crystal  system  method  remark  result
a-Ga2O3  reaction Ga-O + HCl → Ga-Cl + H-O of one molecule with one Ga-O bond, attack on Ga bonded to 4 O, cleaving one typical 1.84 Å bond to O that links 3 Ga, at 114° and 114° to that bond  PBE0-D3(BJ) on r2SCAN+rVV10 geometries  the same calculation in r2SCAN+rVV10 missed its lab check on reaction energies; a learned potential made the glass; other bonds change too; the search is unsure in glasses with a metal; the molecule falls apart with no barrier; the attacked bond doesn't fully break  reaction energy (from the free gas and the empty glass, negative if favourable) 0.83 eV
surface decomposition of CH2C(CH2)NH2* to CH2C(CH2)NH* + H* on the Al termination of NiAl(100)  -  RPBE//rev-vdW-DF2  not checked against measurements  reaction energy (each species adsorbed separately) -0.80 eV
the reaction AlBrI2* → AlI2* + Br* on Al-terminated D023-ZrAl3(110)  -  r2SCAN+rVV10//rev-vdW-DF2  this method puts whole depositions too far uphill  reaction energy (each species adsorbed separately) -0.12 eV
the reaction Ru(dmbd)(CO)3* → Ru(dmbd)(CO)2* + CO* on Ru(10-15)  dmbd: 2,3-dimethylbutadiene  optB88-vdW//rev-vdW-DF2  this method puts whole depositions too far uphill; a bond is so stretched that an adsorbate may be little more than its pieces  reaction energy (each species adsorbed separately) -1.04 eV
a-GeS2  reaction S-S + CH3OH → S-OCH3 + H-S of one molecule with one S-S bond, site-averaged over 3 representative bonds  r2SCAN on r2SCAN+rVV10 geometries  the same calculation in r2SCAN+rVV10 missed its lab check on reaction energies; a learned potential made the glass  reaction energy (from the free gas and the empty glass, negative if favourable) 1.07 eV
the reaction Al(N(CH3)2)* + H* → Al* + HN(CH3)2* on Al/Ru-terminated RuAl(110)  -  optB88-vdW//rev-vdW-DF2  this method puts whole depositions too far uphill  reaction energy (each species adsorbed separately) 0.37 eV
the reaction Al(Me-amd)(C2H5)2* → Al(Me-amd)(C2H5)* + C2H5* on Al/Cu-terminated η2-CuAl(001) (axes b < c < a)  Me-amd: N,N'-dimethylacetamidinate  RPBE//rev-vdW-DF2  this method puts whole depositions too far uphill  reaction energy (each species adsorbed separately) -1.05 eV
reaction CuCl* → Cu* + Cl* on Al/Cu-terminated θ-CuAl2(101)  -  r2SCAN+rVV10//rev-vdW-DF2  this method puts whole depositions too far uphill  reaction energy (each species adsorbed separately) -0.19 eV
reaction CN* → C* + N* on Al/Co-terminated CoAl(110) precovered with 4.4 N per nm²  surface cell area 0.91 nm²  RPBE//rev-vdW-DF2  not checked against measurements; the program warned about an electronic state; the layer rearranges into a higher form than its reference, and a lower one may exist  reaction energy (each species adsorbed separately) 1.12 eV
hydrogen-passivated Si0.5Ge0.5(100)-2×1 surface with a single H bonded to every dimer atom  etch step H(g) → H (on the site's neighbour Si), with none of the surface's bonds parted (the first reaction of H• near the Si-Si back bond of (*Si)2SiH2; once the site has reacted with 1 H2), near the site: one Si that starts bonded to Si at 2.35, Si at 2.36, Si at 2.39 and Ge at 2.41 Å, 1.22 nm² cell  rev-vdW-DF2//r2SCAN+rVV10  not checked against measurements; one random arrangement of the alloy  reaction energy (from the separated reactants to the product) -0.94 eV
reaction SiH3CH3* → CH3* + SiH3* on Co/Si-terminated CoSi(100) precovered with 0.6 iPr-dad per nm²  1.56 nm² cell, iPr-dad: 1,4-diisopropyl-1,4-diazabutadiene  rev-vdW-DF2  not checked against measurements; an adsorbed state may be short-lived; it may split as it lands  reaction energy (each species adsorbed separately) -0.23 eV
4H-SiC(000-1), with one H on each top C atom  etch step (*Si)3CH + O(g) → (*Si)3C• + OH(g) (O• taking H), 0.98 nm² cell  HSE06-D3(BJ)//r2SCAN+rVV10  not checked against measurements; its electronic state is in doubt; on the hexagonally stacked one of this polytype's two terraces  reaction energy (from the separated reactants to the adsorbed products, before desorption) -0.45 eV; desorption energy of the gaseous product 0.31 eV
x = 1.75 composition of a-SiOₓ modeled by Si40O70  reaction Si-Si + HBr → Si-Br + H-Si of one molecule with one Si-Si bond, for one 2.35 Å bond taken as typical, between an attacked Si with 3 O and 1 Si nearest neighbours and a leaving Si with 3 O and 1 Si at 106°, 109° and 117° to the bond  rev-vdW-DF2 on r2SCAN+rVV10 geometries  the same calculation in r2SCAN+rVV10 missed its lab check on reaction energies; the glass is a bond-switching model; other bonds change too  reaction energy (from the free gas and the empty glass, negative if favourable) 1.03 eV
the reaction Ti(N(CH3)2)3(Cp)* + H* → Ti(N(CH3)2)2(Cp)* + HN(CH3)2* on N/Ti-terminated TiN(100)  -  r2SCAN+rVV10//rev-vdW-DF2  this method puts whole depositions too far uphill  reaction energy (each species adsorbed separately) -1.71 eV
reaction Ni(CH2CHCH)(Cp)* → Ni(Cp)* + CH2CHCH* on Al-terminated Ni2Al3(10-11)  -  rev-vdW-DF2  this method puts whole depositions too far uphill  reaction energy (each species adsorbed separately) -1.03 eV
hydroxylated (-111) surface of monoclinic HfO2, bearing 2.3 terminal and 2.3 bridging OH groups per square nanometre  reaction O-H* + MoF6 → O-MoF5* + HF (first ligand exchange), 1.31 nm² surface cell  r2SCAN+rVV10  not checked against measurements; a surface atom is also pulled from its site; other bonds change too  reaction energy (from the separated reactants to the separated products) -2.73 eV
α-Al2O3(0001) fluorinated to 5.1 terminal F and 5.1 bridging F per nm²  etch step *AlF2 + *O + HF(g) + HF(g) → *AlF2-F + *O-H + HF(g) (HF splitting its H-F bond over AlF2 and O, with a second HF as the proton's relay), 1.37 nm² surface cell  RPBE//r2SCAN+rVV10  not checked against measurements; other bonds change too; the product isn't quite the equation's  reaction energy (from the separated reactants to the separated products) 0.07 eV; reaction energy (from the separated reactants to the adsorbed products, before desorption) -0.15 eV
reaction Co(acac)2* → Co(CH3C(O)CC(CH3)O)(acac)* + H* on Co/Si-terminated CoSi2(110)  acac: acetylacetonate  RPBE//rev-vdW-DF2  this method puts whole depositions too far uphill  reaction energy (each species adsorbed separately) 0.32 eV
the reaction Co(CH2CCH2)(CO)2* → Co(CH2CCH2)(CO)* + CO* on Co(0001)  -  RPBE//rev-vdW-DF2  this method puts whole depositions too far uphill  reaction energy (each species adsorbed separately) -0.43 eV
NH2/NH-terminated a-Si3N4 (4.3 NH2 nm⁻², 4.3 NH nm⁻²)  etch step (*N)2(*NH)SiF + HCl(g) → (*N)2SiClF···*NH2 (HCl adding across the Si-N back bond (to *NH)), Si site, starting neighbours F 1.61 Å, N 1.70 Å, N 1.78 Å, N 1.82 Å, 1.16 nm² surface cell  rev-vdW-DF2//r2SCAN+rVV10  not checked against measurements; its edge-sharing tetrahedra may be unusually reactive; one patch of a glass that a learned potential made; one site of one small amorphous model; other bonds change too; the surface is metastable, as it has a lower form  reaction energy (from the separated reactants to the product) -2.20 eV
AlN(0001) with H background coverage around the reaction site  reaction H2(g) + C2H5* → H* + C2H6(g) (exchange with a surface group; the molecule's H atom bonds to the surface group's C atom, and the rest of the molecule stays on the surface) at a surface Al atom, H on 3 of every 4 surface atoms, including a neighbouring Al, 1.00 nm² slab cell  rev-vdW-DF2//r2SCAN+rVV10  not checked against measurements  reaction energy (from the separated reactants to the separated products) 0.23 eV; reaction energy (from the separated reactants to the separated products, at the best site found) 0.08 eV
OH-terminated α-cristobalite SiO2(101), 4.9 single SiOH/nm²  reaction O-V(NEtMe)3* → O-VH(NEtMe)2* + MeN=CHMe (β-hydride elimination; following O-H* + V(NEtMe)4 → O-V(NEtMe)3* + HNEtMe; the grafted V is bonded to one O of the surface), 1.63 nm² surface cell  HSE06-D3(BJ)//r2SCAN+rVV10  not checked against measurements  reaction energy (to the separated products) 2.24 eV; reaction energy (to the adsorbed products, before desorption) 1.36 eV; desorption energy of the gaseous product 0.88 eV
N2H4* → NH2NH* + H* on Ir(111) precovered with 7.8 Cl/nm²  surface cell area 1.03 nm²  RPBE//rev-vdW-DF2  not checked against measurements; the layer rearranges into a higher form than its reference, and a lower one may exist; the search may have missed a lower arrangement of the layer  reaction energy (each species adsorbed separately) 0.86 eV
the reaction SiI2OCH(CH2N(CH3)2)(CH3)* → dmap* + SiI2* on Ni/Si-terminated NiSi(010) (axes b < a < c)  dmap: 1-dimethylamino-2-propoxide  r2SCAN+rVV10//rev-vdW-DF2  not checked against measurements; the surface itself rearranges  reaction energy (each species adsorbed separately) -0.75 eV